Calculated properties

amorphous Ga-Zn oxide (Ga:Zn = 1:5), O atom (neighbours Zn at 1.91 Å (which has 3 O), Zn at 1.98 Å (4 O), Zn at 1.99 Å (4 O), Zn at 2.05 Å (4 O); 2.8 Å from the defect) at an O vacancy (charge +1; the missing O was bonded to 1 Ga and 2 Zn; nearest metals Ga at 1.7 Å, Zn at 1.9 Å, Zn at 2.0 Å, Ga at 3.1 Å and Zn at 3.2 Å)
functional: r2SCAN
remark: a learned potential made the glass; this form is never the stable one in HSE06
s-orbital spin population in the atom's PAW sphere: 0.004 electrons
atomic p spin population (PAW sphere): 0.057 electrons

amorphous In-Ga-Zn oxide (In:Ga:Zn = 1:2:1), In atom (bonded to 6 O; 2.95 Å from the defect) at interstitial H (charge -1; as a hydroxyl; nearest metals Zn at 2.3 Å, Ga at 2.4 Å, Zn at 2.9 Å, In at 2.9 Å and Ga at 3.0 Å)
functional: HSE06 on r²SCAN geometries
remark: such values missed their lab check, which had only other elements; a learned potential made the glass; metals trap two of the electrons, and in HSE06 such forms are almost never as stable as charge +1; includes a lasting rearrangement of the glass
C_Q(¹¹⁵In): -173 MHz

otherwise H-passivated Si(001)-2×1 surface, reaction SiCl4(g) → SiCl3* + Cl* (dissociative adsorption) at the two atoms of one dimer (bare Ge and bare Ge), 2.36 nm² supercell
functional: rev-vdW-DF2//r²SCAN+rVV10
remark: not checked against measurements
precursor-state adsorption energy before reaction (negative = bound): -0.42 eV
reaction energy relative to the separated reactants: -1.62 eV

In-Zn-O in the amorphous phase (In:Zn at. ratio 1:1), O atom (of those within 4 Å) whose 1s level changes most at an O vacancy holding one H (charge -1; with two electrons trapped on metals)
functional: HSE06 on r²SCAN geometries
remark: such values missed their lab check; a learned potential made the glass; most sites may ionize in a larger cell; some sites aren't minima in HSE06; most sites are probably less stable than at charge +1
mean absolute nuclear quadrupole coupling constant C_Q of oxygen-17 across 5 sites: 3.16 MHz
¹⁷O C_Q magnitude (min of 5 sites): 2.76 MHz
highest absolute value of C_Q(¹⁷O) across 5 sites: 3.49 MHz
SD (1σ) of abs(C_Q) for ¹⁷O over 5 sites: 0.33 MHz

reaction H2* + I* → HI* + H* on Mo/N-terminated β-Mo2N(001)
functional: rev-vdW-DF2
remark: not checked against measurements
surface reaction energy ΔE, each adsorbate in its own cell: 1.98 eV

amorphous InGaZnO4, Ga atom (neighbours O at 1.90, 1.91, 1.91 and 2.01 Å; H at 1.73 Å; nearest metal Zn at 3.05 Å; 1.73 Å from the defect) at an O vacancy holding one H (charge +1; as H on metal; the missing O was bonded to 3 In and 1 Ga; nearest metals Ga at 1.9 Å, In at 2.2 Å, In at 2.4 Å, In at 2.6 Å and Ga at 3.6 Å)
functional: r2SCAN
remark: such values missed their lab check; a learned potential made the glass
⁷¹Ga quadrupolar coupling constant C_Q: 19.9 MHz
quadrupole asymmetry parameter η: 0.20

slab model of the orthorhombic Pca21 Hf0.5Zr0.5O2 (110) surface (free-standing, 10 cation layers), polar c axis, layer-by-layer Hf/Zr ordering, no adsorbates
functional: r²SCAN+rVV10
remark: not checked against measurements
surface energy σ (mean of both faces): 2.0 J/m²
energy with respect to the bulk monoclinic (P21/c) phase: 491.2 meV per cation
parent-crystal ΔE vs. bulk monoclinic (P21/c): 39.3 meV per cation
vacuum-level difference ΔE_vac between the two sides (absolute value): 0.01 eV

amorphous InGaZnO_x (In/Ga/Zn molar ratio 5/1/3), O atom (bonded to 3 In and 1 Zn; 2.83 Å from the defect) at an O vacancy holding one H (charge +1; as H on metal; the missing O was bonded to 3 In and 1 Zn; nearest metals In at 2.0 Å, In at 2.2 Å, Zn at 2.2 Å, In at 2.7 Å and In at 3.5 Å)
functional: r2SCAN
remark: not checked against measurements; a learned potential made the glass; without the cell's charged background, about 0.2 eV higher per unit of positive charge; with the core hole its sign may differ
initial-state O 1s core-level binding energy shift relative to the O average in the defect-free film: 0.13 eV
initial-state oxygen 1s core-electron binding energy minus that of the same atom without the defect: -0.04 eV

aqueous conversion of [Hf(C2H2O3)(OH)2(H2O)3] (pentagonal bipyramidal, singlet, ligand bound by 1 alcohol O and 1 carboxyl O) to [Hf(C2H2O3)(OH)2(H2O)2] (octahedral, singlet, ligand bound by 1 alcohol O and 1 carboxyl O), balanced by liquid water; ligand, in any protonation state: glycolate
functional: ωB97M-V/SMD//B3LYP-D4 with no outer waters
remark: not checked against measurements
standard Gibbs energy difference (products − reactants) at 25 °C: -9.8 kJ mol⁻¹

Ga-Zn-O in the amorphous phase (Ga:Zn at. ratio 1:2), H atom (neighbours Zn at 1.85 Å (which has 4 O), Zn at 1.86 Å (4 O); nearest O at 2.37 and 2.47 Å) with the most spin in its sphere at interstitial H (charge 0; as H on metal; nearest metals Zn at 1.9 Å, Zn at 1.9 Å, Zn at 2.8 Å, Ga at 2.9 Å and Ga at 3.4 Å)
functional: LAK on r²SCAN geometries
remark: a learned potential made the glass; the structure isn't a minimum in HSE06; this form is never the stable one in HSE06
s-orbital spin population in the atom's PAW sphere: 0.236 electrons

diffusion of the Cu vacancy along the metastable form of the Σ5 (310)[001] symmetric tilt grain boundary in θ-CuAl2
functional: RPBE
remark: not checked against measurements; metastable, as the host can rebuild around the defect
migration energy barrier in the [001] direction: 0.49 eV
migration energy barrier in the [1-30] direction: 1.28 eV
migration barrier along the easiest direction, referenced to bulk: -0.17 eV
migration barrier in the easiest direction minus the bulk's, plus the segregation energy: -0.53 eV

(3NH2 + NH3)/AlN(0001) with one adsorbate on each top-layer Al, C atom (in CHO2, which has no bond to the surface; bonded to H and 2 O) of reacted HCOOH (split into CHO2 (with no bond to the surface) and H (on N)), coverage = 1.00/nm2
functional: r²SCAN ΔSCF on r²SCAN+rVV10 geometries
remark: not checked against measurements; the slab has an unscreened polarization field; other products may be lower
C 1s CLS (ref. C bonded to H and 2 O in HCOOH gas): -4.08 eV
initial-state part of the C 1s shift (relative to C bonded to H and 2 O in gaseous HCOOH): -2.40 eV
final-state (screening) part of the C 1s shift (relative to C bonded to H and 2 O in gaseous HCOOH): -1.68 eV

a 5-layer stack of MoS2 in AbA BcB CbC BaB AcA stacking, sites lettered from the bottom, anions in capitals
functional: optB86b-vdW
remark: not checked against measurements
ΔV (electrostatic potential averaged over atomic sites, layer 2 − layer 1, counted from the bottom): -50.4 mV
ΔV (electrostatic potential averaged over atomic sites, layer 3 − layer 2, counted from the bottom): -1.1 mV
ΔV (electrostatic potential averaged over atomic sites, layer 4 − layer 3, counted from the bottom): -58.2 mV
ΔV (electrostatic potential averaged over atomic sites, layer 5 − layer 4, counted from the bottom): -66.6 mV

monoclinic (P21/c) ZrO2 with Ba on 3.12% of the cation sites and Nb on 6.25% of the cation sites, stress-free, one quasi-random Zr29Nb2BaO64 cell
functional: r²SCAN+rVV10
mean static relative permittivity at constant strain: 21.6
lowest eigenvalue of the clamped static dielectric tensor: 17.1
intermediate principal component of the static permittivity tensor (clamped): 23.0
maximum principal value of the clamped static dielectric tensor (constant strain): 24.6

wurtzite AlN with Dy on 4.17% of the cation sites, stress-free, one quasi-random Al46Dy2N48 cell
functional: LDA
static dielectric tensor component ε11 = ε22 at constant strain (3 ∥ c): 8.42
εzz (static, z ∥ c) at constant strain: 10.00

reactant-side complex (gas-phase ligand exchange, RuOF4 + AlH3 → RuH(O)F3 + AlH2F), 2S+1 = 1
functional: ωB97M-V//ωB97X-D3(BJ)
remark: not checked against measurements
enthalpy at 298 K with respect to the infinitely separated reactants: -42.5 kJ mol⁻¹